DFT results

Compound  Space group  Functional  Remark  Formation energy [eV/atom]
CdSiF6  R-3  vdW-DF3-opt1  -  -2.90
Mg₂Y₂ZnAu₃  I4mm  vdW-DF  -  -0.64
Heusler TiFe2Sn  Fm-3m  rSCAN  doubtful: the run may have ended in a false, metastable or unconverged electronic or spin state  -0.10
Mg2Rh  C2/c  DFT-PBEsol  -  -0.29